{"formula": "monoclinic AlTi(BO₃)₂", "sg": "P2/c", "xc": "Boltzmann equation in r2SCAN+U", "remark": "without scattering by spins", "ratio of maximum to minimum directional lattice thermal conductivity at 300 K from the Boltzmann transport equation with r2SCAN+U": 1.37, "lowest directional κL at 300 K (r2SCAN+U, phonon BTE) [W/mK]": 12.96, "κl,avg (300 K, phonon BTE, r2SCAN+U) [W/mK]": 15.34}
{"formula": "double perovskite Ca₂FeWO₆", "xc": "Boltzmann equation in r2SCAN+U", "remark": "without scattering by spins", "ratio of maximum to minimum directional lattice thermal conductivity at 300 K from the Boltzmann transport equation with r2SCAN+U": 1.27, "lowest directional κL at 300 K (r2SCAN+U, phonon BTE) [W/mK]": 3.83, "κl,avg at T = 300 K from r²SCAN+U [W/mK]": 4.20}
{"formula": "monoclinic CuGeO₃", "sg": "P2₁/c", "xc": "Boltzmann equation in r2SCAN+U", "remark": "without scattering by spins", "ratio of maximum to minimum directional lattice thermal conductivity at 300 K from the Boltzmann transport equation with r2SCAN+U": 1.52, "lowest directional κL at 300 K (r2SCAN+U, phonon BTE) [W/mK]": 9.63, "κl,avg at T = 300 K from r²SCAN+U [W/mK]": 11.62}
{"formula": "monoclinic CaCo₃O(PO₄)₃", "sg": "P2₁/m", "xc": "Boltzmann equation in r2SCAN+U", "remark": "without scattering by spins", "ratio of maximum to minimum directional lattice thermal conductivity at 300 K from the Boltzmann transport equation with r2SCAN+U": 1.79, "lowest directional κL at 300 K (r2SCAN+U, phonon BTE) [W/mK]": 1.48, "κl,avg (300 K, phonon BTE, r2SCAN+U) [W/mK]": 1.96, "κl,avg at T = 300 K and grain size d = 50 nm from r²SCAN+U [W/mK]": 1.6}
{"formula": "BiMnGaO5", "sg": "P-1", "xc": "Boltzmann equation in r2SCAN+U", "remark": "without scattering by spins", "ratio of maximum to minimum directional lattice thermal conductivity at 300 K from the Boltzmann transport equation with r2SCAN+U": 1.28, "lowest directional κL at 300 K (r2SCAN+U, phonon BTE) [W/mK]": 3.01, "κl,avg at T = 300 K from r²SCAN+U [W/mK]": 3.43}
{"formula": "monoclinic Ca₂CuNi₂V₃O₁₂", "sg": "C2/c", "xc": "Boltzmann equation in r2SCAN+U", "remark": "without scattering by spins", "ratio of maximum to minimum directional lattice thermal conductivity at 300 K from the Boltzmann transport equation with r2SCAN+U": 1.30, "lowest directional κL at 300 K (r2SCAN+U, phonon BTE) [W/mK]": 1.79, "κl,avg (300 K, phonon BTE, r2SCAN+U) [W/mK]": 1.99}
{"formula": "rhombohedral Mg₂FeSbO₆", "sg": "R3", "xc": "Boltzmann equation in r2SCAN+U", "remark": "without scattering by spins", "ratio of maximum to minimum directional lattice thermal conductivity at 300 K from the Boltzmann transport equation with r2SCAN+U": 1.08, "lowest directional κL at 300 K (r2SCAN+U, phonon BTE) [W/mK]": 11.95, "κl,avg (300 K, phonon BTE, r2SCAN+U) [W/mK]": 12.27, "κl,avg at T = 300 K and grain size d = 20 nm from r²SCAN+U [W/mK]": 3.8}
{"formula": "monoclinic NbV₃O₈", "sg": "Cm", "xc": "Boltzmann equation in r2SCAN+U", "remark": "without scattering by spins", "ratio of maximum to minimum directional lattice thermal conductivity at 300 K from the Boltzmann transport equation with r2SCAN+U": 1.65, "lowest directional κL at 300 K (r2SCAN+U, phonon BTE) [W/mK]": 5.22, "κl,avg (300 K, phonon BTE, r2SCAN+U) [W/mK]": 6.48}